DFT results

MgCu$_{2}$Al (space group C2/m, no. 12)
functional: LDA
calculated band gap: 0.00 eV

CdHg2Zn2S5 (space group I-4m2), on the lattice of CdHg2Zn2Se5
functional: MACE-MPA-0 (machine-learned potential)
remark: without LO-TO splitting
maximum zone-center phonon frequency (no LO-TO splitting): 232 cm^-1